1. BiIn8Ca2 (No. 123): r²SCAN reflectance (450 nm) 73 %, reflectance (550 nm) 75 %, reflectance (633 nm) 77 %, reflectance (650 nm) 77 %
2. AlMn4SiC2 (No. 187): r²SCAN reflectance (450 nm) 50 %, reflectance (550 nm) 54 %, reflectance (633 nm) 55 %, reflectance (650 nm) 55 %
3. MoSc3C3 (No. 63): r²SCAN reflectance (450 nm) 39 %, reflectance (550 nm) 41 %, reflectance (633 nm) 45 %, reflectance (650 nm) 46 %
4. Ba2Au3Ga (Fmmm): r²SCAN reflectance (450 nm) 50 %, reflectance (550 nm) 56 %, reflectance (633 nm) 54 %, reflectance (650 nm) 55 %
5. Sn3Pu (No. 221): r²SCAN reflectance (450 nm) 63 %, reflectance (550 nm) 71 %, reflectance (633 nm) 71 %, reflectance (650 nm) 71 %
6. Bi4AuPt3Ba2 (No. 115): r2SCAN+rVV10 reflectance (450 nm) 43 %, reflectance (550 nm) 48 %, reflectance (633 nm) 51 %, reflectance (650 nm) 52 %
7. Ga2Rh3Sc (No. 65): r²SCAN reflectance (450 nm) 45 %, reflectance (550 nm) 45 %, reflectance (633 nm) 47 %, reflectance (650 nm) 47 %
8. CuNiFe2N (No. 123): r²SCAN reflectance (450 nm) 41 %, reflectance (550 nm) 46 %, reflectance (633 nm) 44 %, reflectance (650 nm) 44 %
9. Pd3Zr2Si4 (No. 64): r²SCAN reflectance (450 nm) 47 %, reflectance (550 nm) 49 %, reflectance (633 nm) 49 %, reflectance (650 nm) 50 %
10. Y3ScPt12 (P4/mmm): r²SCAN reflectance (450 nm) 66 %, reflectance (550 nm) 60 %, reflectance (633 nm) 51 %, reflectance (650 nm) 50 %
11. Bi4Ir (No. 88): r2SCAN+rVV10 reflectance (450 nm) 56 %, reflectance (550 nm) 53 %, reflectance (633 nm) 56 %, reflectance (650 nm) 56 %
12. In4Y3Ge (No. 140): r²SCAN reflectance (450 nm) 53 %, reflectance (550 nm) 52 %, reflectance (633 nm) 56 %, reflectance (650 nm) 56 %
13. ZnAg2GeTe4 (No. 121): r2SCAN+rVV10 reflectance (450 nm) 33 %, reflectance (550 nm) 28 %, reflectance (633 nm) 29 %, reflectance (650 nm) 29 %
14. RbRhAs (P4/nmm): r2SCAN+rVV10 reflectance (450 nm) 33 %, reflectance (550 nm) 33 %, reflectance (633 nm) 24 %, reflectance (650 nm) 22 %
15. RhNiCo (No. 44): r²SCAN reflectance (450 nm) 67 %, reflectance (550 nm) 68 %, reflectance (633 nm) 69 %, reflectance (650 nm) 70 %
16. BaAl3 (Pmma): r²SCAN reflectance (450 nm) 63 %, reflectance (550 nm) 63 %, reflectance (633 nm) 60 %, reflectance (650 nm) 60 %